DFT results

harmonic transition-state theory on RPBE//rev-vdW-DF2 predicts that the reaction Al(iPr-amd)Cl2* → AlCl2* + iPr-amd* on Al-terminated θ-CuAl2(001) (iPr-amd: N,N'-diisopropylacetamidinate) has a log₁₀(k_−1/s⁻¹), reverse step, per site with θ = 1 for each reacting adsorbate, T = 300 °C of -1.1 and a log10 of the reaction probability per incident gas molecule at 300 °C of -21.7. harmonic transition-state theory on optB88-vdW//rev-vdW-DF2 predicts that the reaction Al(CH3)Br* → AlBr* + CH3* on W(110) (remark: the same calculation in rev-vdW-DF2 missed its lab check on barriers; the barrier may be far too high, as the path may not begin at the reactant's lowest pose; no saddle, as the path falls straight to the products) has a log₁₀(k_−1/s⁻¹), reverse step, per site with θ = 1 for each reacting adsorbate, T = 300 °C of 8.7. harmonic transition-state theory on rev-vdW-DF2 gives SiI4(ads) → SiI3(ads) + I(ads) on Si-terminated IrSi(011) (axes b < a < c) (remark: this method missed its lab check on barriers; it probably has a faster way to split; an earlier saddle may be higher; a reactant or product has no intact minimum) a log₁₀(k_−1/s⁻¹), reverse step, per site with θ = 1 for each reacting adsorbate, T = 300 °C of -1.1. harmonic transition-state theory on RPBE//rev-vdW-DF2 predicts that the reaction SiFI2* → SiI2* + F* on Si-terminated hexagonal MoSi2(10-11) (remark: the surface itself rearranges) has a log₁₀(k_−1/s⁻¹), reverse step, per site with θ = 1 for each reacting adsorbate, T = 300 °C of 3.9. harmonic transition-state theory on r²SCAN+rVV10//rev-vdW-DF2 gives the elementary step AlHBr* + * → AlBr* + H* on Mo(110) (remark: the same calculation in rev-vdW-DF2 missed its lab check on barriers) a log₁₀(k_−1/s⁻¹), reverse step, per site with θ = 1 for each reacting adsorbate, T = 300 °C of 9.9. harmonic transition-state theory on optB88-vdW//rev-vdW-DF2 gives the reaction SiIN(C(CH3)(NCH3))(CH3)* → Me-amd* + SiI* on Si-terminated MnP-type RhSi(011) (axes b < a < c) (Me-amd: N,N'-dimethylacetamidinate) (remark: the same calculation in rev-vdW-DF2 missed its lab check on barriers; a lower minimum than the products' lies just after the saddle) a log₁₀(k_−1/s⁻¹), reverse step, per site with θ = 1 for each reacting adsorbate, T = 300 °C of 10.6. harmonic transition-state theory on r²SCAN+rVV10//rev-vdW-DF2 gives the reaction Rh(CH3CH(CH2)CH3)F5* → Rh(CH3C(CH2)CH3)F5* + H* on Al/Rh-terminated RhAl(110) (remark: the same calculation in rev-vdW-DF2 missed its lab check on barriers; only an estimate, as no saddle converged; a reactant or product has no intact minimum) a log₁₀(k_−1/s⁻¹), reverse step, per site with θ = 1 for each reacting adsorbate, T = 300 °C of 3.1. harmonic transition-state theory on rev-vdW-DF2 predicts that SiH2OC(CH3)(CHC(CH3)(O))* → SiHOC(CH3)(CHC(CH3)(O))* + H* on Rh(211) (remark: this method missed its lab check on barriers; a bond is so stretched that an adsorbate may be little more than its pieces) has a log₁₀(k_−1/s⁻¹), reverse step, per site with θ = 1 for each reacting adsorbate, T = 300 °C of 6.9. harmonic transition-state theory on optB88-vdW//rev-vdW-DF2 gives the reaction BBB* → B2* + B* on Al/Sc-terminated Al3Sc(111) (remark: the same calculation in rev-vdW-DF2 missed its lab check on barriers; the surface itself rearranges; an adsorbed atom has sunk below the surface) a log₁₀(k_−1/s⁻¹), reverse step, per site with θ = 1 for each reacting adsorbate, T = 300 °C of -2.3. harmonic transition-state theory on r²SCAN+rVV10//rev-vdW-DF2 predicts that the dissociation of adsorbed Si2H6 into adsorbed SiH3SiH2 and H on O-precovered Ru(0001) (11.8 O atoms per nm²) (A = 1.02 nm²) (remark: the same calculation in rev-vdW-DF2 missed its lab check on clean surfaces' barriers) has a log₁₀(k_−1/s⁻¹), reverse step, per site with θ = 1 for each reacting adsorbate, T = 300 °C of 5.9. harmonic transition-state theory on optB88-vdW//rev-vdW-DF2 predicts that TiI4* dissociation to TiI3* + I* on the Ti5Si3(0001) surface exposing both Si and Ti (remark: the same calculation in rev-vdW-DF2 missed its lab check on barriers; the program warned about an electronic state; the barrier may be far too high, as the path may not begin at the reactant's lowest pose; it probably has a faster way to split) has a log₁₀(k_−1/s⁻¹), reverse step, per site with θ = 1 for each reacting adsorbate, T = 300 °C of -12.8 and a log10 of the reaction probability per incident gas molecule at 300 °C of 0.0. harmonic transition-state theory on RPBE//rev-vdW-DF2 gives the reaction Co(tmeda)Cl2* → Co(CH3N(CH3)CH2CHN(CH3)CH3)Cl2* + H* on Si-terminated CoSi2(111) (tmeda: tetramethylethylenediamine) (remark: a bond is so stretched that an adsorbate may be little more than its pieces; the path may rise further; the barrier may be too low, as DFT didn't follow the whole path; only an estimate, as no saddle converged) a log₁₀(k_−1/s⁻¹), reverse step, per site with θ = 1 for each reacting adsorbate, T = 300 °C of -5.3. harmonic transition-state theory on rev-vdW-DF2 gives *CH3OH + *F → *CH3O + *HF on Ir(111) (remark: this method missed its lab check on barriers) a log₁₀(k_−1/s⁻¹), reverse step, per site with θ = 1 for each reacting adsorbate, T = 300 °C of 12.7. harmonic transition-state theory on RPBE//rev-vdW-DF2 gives the surface reaction Al(CH3)3* + TiF4* → Al(CH3)3F* + TiF3* on the Al-terminated γ-TiAl(110) surface (remark: may include the slab's own magnetism; a much lower path may exist; only an estimate, as no saddle converged; further bonds break past the saddle) a log₁₀(k_−1/s⁻¹), reverse step, per site with θ = 1 for each reacting adsorbate, T = 300 °C of -1.9. harmonic transition-state theory on r²SCAN+rVV10//rev-vdW-DF2 gives the reaction Cu(hfac)(cod)* → Cu(cod)* + hfac* on Cu(111) (cod: 1,5-cyclooctadiene, hfac: hexafluoroacetylacetonate) (remark: the same calculation in rev-vdW-DF2 missed its lab check on barriers; a lower minimum than the products' lies just after the saddle; no saddle was found on the path) a log₁₀(k_−1/s⁻¹), reverse step, per site with θ = 1 for each reacting adsorbate, T = 300 °C of 9.4. harmonic transition-state theory on rev-vdW-DF2 predicts that CH3CH2CH(ads) → CH3CH2C(ads) + H(ads) on Si-terminated PtSi(011) (axes b < a < c) (remark: this method missed its lab check on barriers; the surface itself rearranges) has a log₁₀(k_−1/s⁻¹), reverse step, per site with θ = 1 for each reacting adsorbate, T = 300 °C of 3.0. harmonic transition-state theory on rev-vdW-DF2 predicts that the surface step SiIOC(CH3)(CHC(CH3)(O))* → SiOC(CH3)(CHC(CH3)(O))* + I* on the Co/Si-terminated CoSi(100) surface (remark: this method missed its lab check on barriers) has a log₁₀(k_−1/s⁻¹), reverse step, per site with θ = 1 for each reacting adsorbate, T = 300 °C of 8.6. harmonic transition-state theory on RPBE//rev-vdW-DF2 gives Al(CH3CH(CH2)CH3)3Cl* + RuCl3* → Al(CH3CH(CH2)CH3)2Cl* + Ru(CH3CH(CH2)CH3)Cl3* on the Al-terminated RuAl(100) surface (remark: the barrier may be far too high, as the path may not begin at the reactant's lowest pose; only an estimate, as no saddle converged) a log₁₀(k_−1/s⁻¹), reverse step, per site with θ = 1 for each reacting adsorbate, T = 300 °C of -1.9. harmonic transition-state theory on RPBE//rev-vdW-DF2 gives *Mo(NH2)(CO) → *Mo(NH2) + *CO on β-Mo2N(001) (Mo/N-terminated) (remark: a lower minimum than the products' lies just after the saddle) a log₁₀(k_−1/s⁻¹), reverse step, per site with θ = 1 for each reacting adsorbate, T = 300 °C of 12.2. harmonic transition-state theory on optB88-vdW//rev-vdW-DF2 predicts that the reaction Si3H8* → SiH3SiH2SiH2* + H* on Si-terminated C54-TiSi2(111) precovered with 10.3 Cl per nm² (1.36 nm² cell) (remark: the same calculation in rev-vdW-DF2 missed its lab check on clean surfaces' barriers; the surface itself rearranges; the layer rearranges into a lower form than its reference; an adsorbed state may be short-lived; the layer has a lower arrangement that the search missed; counts from the reactant's rearranged layer; the top may be too high, as its layer is in a higher form than the reactant's; may include a further rebuilding of the surface) has a log₁₀(k_−1/s⁻¹), reverse step, per site with θ = 1 for each reacting adsorbate, T = 300 °C of -1.6. harmonic transition-state theory on rev-vdW-DF2 predicts that loss of one H atom from adsorbed CH2NH2 to the surface, forming CHNH2* and H*, on Si-terminated WSi2(112) in the tetragonal phase (remark: this method missed its lab check on barriers; the surface itself rearranges; the barrier may be too low, as DFT didn't follow the whole path) has a log₁₀(k_−1/s⁻¹), reverse step, per site with θ = 1 for each reacting adsorbate, T = 300 °C of 5.1. harmonic transition-state theory on rev-vdW-DF2 gives the elementary step SiCl2N(C(CH3)(NCH3))(CH3)* → SiCl2* + Me-amd* on CsCl-structured RuSi(110) with mixed Ru/Si termination (Me-amd: N,N'-dimethylacetamidinate) (remark: this method missed its lab check on barriers; a lower minimum than the products' lies just after the saddle) a log₁₀(k_−1/s⁻¹), reverse step, per site with θ = 1 for each reacting adsorbate, T = 300 °C of 9.5. harmonic transition-state theory on rev-vdW-DF2 gives the reaction CCCC* → CCC* + C* on Si-terminated NiSi2(111) (remark: this method missed its lab check on barriers; a much lower path may exist) a log₁₀(k_−1/s⁻¹), reverse step, per site with θ = 1 for each reacting adsorbate, T = 300 °C of 4.3. harmonic transition-state theory on rev-vdW-DF2 predicts that the Langmuir–Hinshelwood step HBr* + O* → OH* + Br* on Si-terminated Mo3Si(110) (remark: this method missed its lab check on barriers; no saddle was found on the path) has a log₁₀(k_−1/s⁻¹), reverse step, per site with θ = 1 for each reacting adsorbate, T = 300 °C of 4.6. harmonic transition-state theory on optB88-vdW//rev-vdW-DF2 gives the reaction of adsorbed Ta(NH2)Br4 with adsorbed H to form adsorbed Ta(NH2)Br3 and HBr on the N-terminated (10-11) surface of ε-TaN (remark: the same calculation in rev-vdW-DF2 missed its lab check on barriers; a reactant or product has no intact minimum) a log₁₀(k_−1/s⁻¹), reverse step, per site with θ = 1 for each reacting adsorbate, T = 300 °C of -3.3. harmonic transition-state theory on r²SCAN+rVV10//rev-vdW-DF2 predicts that the reaction Al(iPr-amd)Cl* → AlCl* + iPr-amd* on Al/Co-terminated CoAl(110) (iPr-amd: N,N'-diisopropylacetamidinate) (remark: the same calculation in rev-vdW-DF2 missed its lab check on barriers; the slab's lower magnetic state isn't used) has a log₁₀(k_−1/s⁻¹), reverse step, per site with θ = 1 for each reacting adsorbate, T = 300 °C of 7.9. harmonic transition-state theory on rev-vdW-DF2 gives the reaction TiCpCl3* → Ti(cyclo[CCHCHCHCH])Cl3* + H* on Si-terminated TiSi(210) (axes b < c < a) (remark: this method missed its lab check on barriers; a bond is so stretched that an adsorbate may be little more than its pieces; the barrier may be too low, as DFT didn't follow the whole path) a log₁₀(k_−1/s⁻¹), reverse step, per site with θ = 1 for each reacting adsorbate, T = 300 °C of 0.9. harmonic transition-state theory on rev-vdW-DF2 gives the reaction Ti(NH3)CpCl2* → Ti(HCl)(NH2)CpCl* on N/Ti-terminated TiN(100) (remark: this method missed its lab check on barriers; close to its periodic image, so may depend on the cell's size; only an estimate, as no saddle converged) a log₁₀ of the backward rate constant kb (s⁻¹) at 300 °C of 1.7. harmonic transition-state theory on RPBE//rev-vdW-DF2 predicts that the elementary step SiF3I* + * → SiF3* + I* on NbSi2(10-12) with Si termination has a log₁₀(k_−1/s⁻¹), reverse step, per site with θ = 1 for each reacting adsorbate, T = 300 °C of 0.8 and a log10 of the reaction probability per incident gas molecule at 300 °C of -8.6. harmonic transition-state theory on optB88-vdW//rev-vdW-DF2 predicts that the reaction Ti(CH3)Cp2* → TiCp2* + CH3* on Al-terminated Al3Ti(110) (remark: the same calculation in rev-vdW-DF2 missed its lab check on barriers; a bond is so stretched that an adsorbate may be little more than its pieces; only an estimate, as no saddle converged) has a log₁₀(k_−1/s⁻¹), reverse step, per site with θ = 1 for each reacting adsorbate, T = 300 °C of 10.9. harmonic transition-state theory on RPBE//rev-vdW-DF2 gives the elementary step CH2N* + * → HCN* + H* on Al3Ta(110) with Al termination (remark: a lower minimum than the products' lies just after the saddle) a log₁₀(k_−1/s⁻¹), reverse step, per site with θ = 1 for each reacting adsorbate, T = 300 °C of 8.0.